{"formula": "an adlayer of atomic Cl on Si-terminated tetragonal WSi2(112)", "case": "1.24 nm² cell", "xc": "rev-vdW-DF2", "remark": "not checked against measurements; the surface itself rearranges; may be far too high, as forms that rebuild the surface were set aside", "ΔE_f per adsorbate at 12.9 nm^-2 vs. Cl2(g), mean [eV]": -1.49, "ΔE_f per adsorbate at 14.5 nm^-2 vs. Cl2(g), mean [eV]": -0.85}
{"formula": "OH adsorbed on Pt(111)", "case": "slab area 1.29 × 10⁻¹⁴ cm² per cell", "xc": "optB88-vdW//rev-vdW-DF2", "adsorbate formation energy averaged over the layer, 17.1 nm⁻², with chemical potentials set by H2O(g) and H2(g) [eV]": 0.76}
{"formula": "adsorbed layer of F atoms on Al-terminated Al3Ta(110)", "case": "slab area 1.4 × 10⁻¹⁴ cm² per cell", "xc": "RPBE//rev-vdW-DF2", "remark": "not checked against measurements", "ΔE_f per adsorbate at 0.7 nm^-2 vs. F2(g), mean [eV]": -4.14, "ΔE_f per adsorbate at 4.3 nm^-2 vs. F2(g), mean [eV]": -4.13, "ΔE_f per adsorbate at 6.5 nm^-2 vs. F2(g), mean [eV]": -4.10, "ΔE_f per adsorbate at 8.6 nm^-2 vs. F2(g), mean [eV]": -4.09}
{"formula": "SiH adsorbed on Ru(0001)", "case": "slab area 1.02 × 10⁻¹⁴ cm² per cell", "xc": "optB88-vdW//rev-vdW-DF2", "adsorbate formation energy averaged over the layer, 1.0 nm⁻², with chemical potentials set by SiH4(g) and H2(g) [eV]": -1.51, "adsorbate formation energy averaged over the layer, 5.9 nm⁻², with chemical potentials set by SiH4(g) and H2(g) [eV]": -1.64, "adsorbate formation energy averaged over the layer, 7.9 nm⁻², with chemical potentials set by SiH4(g) and H2(g) [eV]": -1.60, "adsorbate formation energy averaged over the layer, 9.8 nm⁻², with chemical potentials set by SiH4(g) and H2(g) [eV]": -1.56, "adsorbate formation energy averaged over the layer, 11.8 nm⁻², with chemical potentials set by SiH4(g) and H2(g) [eV]": -1.44, "adsorbate formation energy averaged over the layer, 13.8 nm⁻², with chemical potentials set by SiH4(g) and H2(g) [eV]": -1.15}
{"formula": "an adlayer of Cp on Mo/Si-terminated tetragonal MoSi2(110)", "case": "1.25 nm² cell", "xc": "optB88-vdW//rev-vdW-DF2", "remark": "not checked against measurements", "adsorbate formation energy averaged over the layer, 0.8 nm⁻², with chemical potentials set by CH4(g) and H2(g) [eV]": 4.89, "adsorbate formation energy averaged over the layer, 1.6 nm⁻², with chemical potentials set by CH4(g) and H2(g) [eV]": 5.01, "adsorbate formation energy averaged over the layer, 2.4 nm⁻², with chemical potentials set by CH4(g) and H2(g) [eV]": 5.00, "adsorbate formation energy averaged over the layer, 3.2 nm⁻², with chemical potentials set by CH4(g) and H2(g) [eV]": 5.13, "adsorbate formation energy averaged over the layer, 4.0 nm⁻², with chemical potentials set by CH4(g) and H2(g) [eV]": 5.47, "adsorbate formation energy averaged over the layer, 4.8 nm⁻², with chemical potentials set by CH4(g) and H2(g) [eV]": 5.71}
{"formula": "an adlayer of SiH on Mo(321)", "case": "1.11 nm² cell", "xc": "r²SCAN+rVV10//rev-vdW-DF2", "remark": "at best metastable in rev-vdW-DF2", "adsorbate formation energy averaged over the layer, 16.2 nm⁻², with chemical potentials set by SiH4(g) and H2(g) [eV]": -0.97}
{"formula": "Al3Sc(111) with a mixed Al/Sc surface termination, covered by an acac adlayer", "case": "2.03 nm² cell, acac: acetylacetonate", "xc": "r²SCAN+rVV10//rev-vdW-DF2", "remark": "not checked against measurements", "average formation energy ΔE_form per adsorbed species at 3.9 adsorbates/nm², with gaseous CH4, H2O and H2 as references [eV]": 4.24}
{"formula": "CH3O/θ-CuAl2(001), Al-terminated surface", "case": "slab area 1.46 × 10⁻¹⁴ cm² per cell", "xc": "rev-vdW-DF2", "remark": "not checked against measurements; the surface itself rearranges; at best metastable in rev-vdW-DF2", "average formation energy ΔE_form per adsorbed species at 8.9 adsorbates/nm², with gaseous CH4, H2O and H2 as references [eV]": -0.28}
{"formula": "SiH adsorbed on Ir(211)", "case": "slab area 1.09 × 10⁻¹⁴ cm² per cell", "xc": "rev-vdW-DF2", "remark": "lies above a mixture of thinner and denser layers in rev-vdW-DF2", "adsorbate formation energy averaged over the layer, 12.8 nm⁻², with chemical potentials set by SiH4(g) and H2(g) [eV]": -1.55}
{"formula": "an adlayer of acac on Sc/Si-terminated ScSi(010) (axes c < a < b)", "case": "1.6 nm² cell, acac: acetylacetonate", "xc": "RPBE//rev-vdW-DF2", "remark": "not checked against measurements; the program warned about an electronic state; may be far too high, as forms that rebuild the surface were set aside", "average formation energy ΔE_form per adsorbed species at 4.4 adsorbates/nm², with gaseous CH4, H2O and H2 as references [eV]": 5.49}
{"formula": "adlayer of atomic Ni on Ni-terminated δ-Ni2Si(100) (axes b < a < c)", "case": "slab area 1.05 × 10⁻¹⁴ cm² per cell", "xc": "rev-vdW-DF2", "remark": "not checked against measurements; lies above a mixture of thinner and denser layers in rev-vdW-DF2; the program warned about an electronic state", "average formation energy per adsorbed species at 15.3 per square nanometre, referred to solid nickel [eV]": 0.25}
{"formula": "an adlayer of atomic I on Ni(111)", "case": "0.85 nm² cell", "xc": "optB88-vdW//rev-vdW-DF2", "remark": "not checked against measurements", "ΔE_f per adsorbate at 8.3 nm^-2 vs. I2(g), mean [eV]": -1.46}
{"formula": "an adlayer of atomic O on Rh(111)", "case": "1.01 nm² cell", "xc": "RPBE//rev-vdW-DF2", "ΔE_f per adsorbate at 13.9 nm^-2 vs. O2(g), mean [eV]": -0.99, "ΔE_f per adsorbate at 15.9 nm^-2 vs. O2(g), mean [eV]": -0.84}
{"formula": "adsorbed layer of I atoms on Si-terminated Mo3Si(110)", "case": "slab area 1.35 × 10⁻¹⁴ cm² per cell", "xc": "rev-vdW-DF2", "remark": "not checked against measurements; lies above a mixture of thinner and denser layers in rev-vdW-DF2", "ΔE_f per adsorbate at 2.2 nm^-2 vs. I2(g), mean [eV]": -1.46, "ΔE_f per adsorbate at 3.0 nm^-2 vs. I2(g), mean [eV]": -1.47, "ΔE_f per adsorbate at 3.7 nm^-2 vs. I2(g), mean [eV]": -1.48}
{"formula": "an adlayer of atomic Br on N-terminated ε-TaN(10-11)", "case": "1.12 nm² cell", "xc": "rev-vdW-DF2", "remark": "not checked against measurements", "ΔE_f per adsorbate at 0.9 nm^-2 vs. Br2(g), mean [eV]": -3.05, "ΔE_f per adsorbate at 1.8 nm^-2 vs. Br2(g), mean [eV]": -3.06, "ΔE_f per adsorbate at 3.6 nm^-2 vs. Br2(g), mean [eV]": -3.06, "ΔE_f per adsorbate at 4.5 nm^-2 vs. Br2(g), mean [eV]": -2.83, "ΔE_f per adsorbate at 5.4 nm^-2 vs. Br2(g), mean [eV]": -2.66, "ΔE_f per adsorbate at 6.3 nm^-2 vs. Br2(g), mean [eV]": -2.51}
{"formula": "O adatom overlayer on Co/Si-terminated CoSi2(110)", "case": "slab area 1.21 × 10⁻¹⁴ cm² per cell", "xc": "r²SCAN+rVV10//rev-vdW-DF2", "remark": "not checked against measurements; the surface itself rearranges; lies above a mixture of thinner and denser layers in rev-vdW-DF2; may be too high, as it was run without spin", "ΔE_f per adsorbate at 7.4 nm^-2 vs. O2(g), mean [eV]": -3.81, "ΔE_f per adsorbate at 12.4 nm^-2 vs. O2(g), mean [eV]": -3.65}
{"formula": "layer of Al adatoms on the Al-terminated (110) surface of Al3Ti", "case": "slab area 1.4 × 10⁻¹⁴ cm² per cell", "xc": "rev-vdW-DF2", "remark": "not checked against measurements; lies above a mixture of thinner and denser layers in rev-vdW-DF2", "average formation energy per adsorbed species at 8.6 per square nanometre, referred to solid aluminum [eV]": 0.00, "average formation energy per adsorbed species at 10.7 per square nanometre, referred to solid aluminum [eV]": 0.00, "average formation energy per adsorbed species at 12.9 per square nanometre, referred to solid aluminum [eV]": 0.01, "average formation energy per adsorbed species at 15.0 per square nanometre, referred to solid aluminum [eV]": 0.01}
{"formula": "adlayer of Cp on Si-terminated C54-TiSi2(111)", "case": "slab area 1.82 × 10⁻¹⁴ cm² per cell", "xc": "RPBE//rev-vdW-DF2", "remark": "not checked against measurements", "adsorbate formation energy averaged over the layer, 0.6 nm⁻², with chemical potentials set by CH4(g) and H2(g) [eV]": 6.81, "adsorbate formation energy averaged over the layer, 1.1 nm⁻², with chemical potentials set by CH4(g) and H2(g) [eV]": 6.84, "adsorbate formation energy averaged over the layer, 2.2 nm⁻², with chemical potentials set by CH4(g) and H2(g) [eV]": 6.89, "adsorbate formation energy averaged over the layer, 3.3 nm⁻², with chemical potentials set by CH4(g) and H2(g) [eV]": 7.10, "adsorbate formation energy averaged over the layer, 3.9 nm⁻², with chemical potentials set by CH4(g) and H2(g) [eV]": 7.18, "adsorbate formation energy averaged over the layer, 4.4 nm⁻², with chemical potentials set by CH4(g) and H2(g) [eV]": 7.26}
{"formula": "NH2 adlayer on Si-terminated TaSi2(10-12)", "case": "slab area 1.53 × 10⁻¹⁴ cm² per cell", "xc": "r²SCAN+rVV10//rev-vdW-DF2", "remark": "not checked against measurements; the surface itself rearranges", "adsorbate formation energy averaged over the layer, 5.9 nm⁻², with chemical potentials set by NH3(g) and H2(g) [eV]": -0.98, "adsorbate formation energy averaged over the layer, 7.9 nm⁻², with chemical potentials set by NH3(g) and H2(g) [eV]": -0.92, "adsorbate formation energy averaged over the layer, 9.8 nm⁻², with chemical potentials set by NH3(g) and H2(g) [eV]": -0.72, "adsorbate formation energy averaged over the layer, 11.8 nm⁻², with chemical potentials set by NH3(g) and H2(g) [eV]": -0.60, "adsorbate formation energy averaged over the layer, 15.7 nm⁻², with chemical potentials set by NH3(g) and H2(g) [eV]": -0.35}
{"formula": "an adlayer of atomic H on Ni/Si-terminated NiSi(111)", "case": "1.16 nm² cell", "xc": "r²SCAN+rVV10//rev-vdW-DF2", "remark": "not checked against measurements", "ΔE_f per adsorbate at 18.1 nm^-2 vs. H2(g), mean [eV]": -0.12}
{"formula": "cyclopentadienyl (Cp) adlayer on Al/Ni-terminated NiAl(110)", "case": "slab area 1.64 × 10⁻¹⁴ cm² per cell", "xc": "optB88-vdW//rev-vdW-DF2", "remark": "not checked against measurements; at best metastable in rev-vdW-DF2", "adsorbate formation energy averaged over the layer, 4.9 nm⁻², with chemical potentials set by CH4(g) and H2(g) [eV]": 6.05}
{"formula": "adlayer of atomic Si on Si-terminated MnP-type RhSi(011) (axes b < a < c)", "case": "slab area 1.58 × 10⁻¹⁴ cm² per cell", "xc": "r²SCAN+rVV10//rev-vdW-DF2", "remark": "not checked against measurements; lies above a mixture of thinner and denser layers in rev-vdW-DF2", "adsorbate formation energy averaged over the layer, 5.1 nm⁻², with chemical potentials set by SiH4(g) and H2(g) [eV]": -0.24}
{"formula": "Cp-covered Co(0001)", "case": "slab area 0.85 × 10⁻¹⁴ cm² per cell", "xc": "r²SCAN+rVV10//rev-vdW-DF2", "remark": "not checked against measurements; its magnetic state may differ from rev-vdW-DF2's", "adsorbate formation energy averaged over the layer, 3.5 nm⁻², with chemical potentials set by CH4(g) and H2(g) [eV]": 5.48}
{"formula": "CN* on Si/Ti-terminated Ti5Si3(0001)", "case": "slab area 1.44 × 10⁻¹⁴ cm² per cell", "xc": "optB88-vdW//rev-vdW-DF2", "remark": "not checked against measurements; its magnetic state may differ from rev-vdW-DF2's; the program warned about an electronic state", "average formation energy ΔE_form per adsorbed species at 2.8 adsorbates/nm², with gaseous CH4, NH3 and H2 as references [eV]": 0.73, "average formation energy ΔE_form per adsorbed species at 3.5 adsorbates/nm², with gaseous CH4, NH3 and H2 as references [eV]": 1.02, "average formation energy ΔE_form per adsorbed species at 4.2 adsorbates/nm², with gaseous CH4, NH3 and H2 as references [eV]": 1.21}
{"formula": "(CH3)3CN adlayer on Si-terminated NbSi2(10-12)", "case": "slab area 1.53 × 10⁻¹⁴ cm² per cell", "xc": "r²SCAN+rVV10//rev-vdW-DF2", "remark": "not checked against measurements; the surface itself rearranges; may be far too high, as forms that rebuild the surface were set aside", "average formation energy ΔE_form per adsorbed species at 4.6 adsorbates/nm², with gaseous CH4, NH3 and H2 as references [eV]": 3.16}
{"formula": "atomic C adlayer on W(110)", "case": "slab area 1.14 × 10⁻¹⁴ cm² per cell", "xc": "optB88-vdW//rev-vdW-DF2", "remark": "the surface itself rearranges; lies above a mixture of thinner and denser layers in rev-vdW-DF2", "adsorbate formation energy averaged over the layer, 8.8 nm⁻², with chemical potentials set by CH4(g) and H2(g) [eV]": 1.00, "adsorbate formation energy averaged over the layer, 9.7 nm⁻², with chemical potentials set by CH4(g) and H2(g) [eV]": 1.00}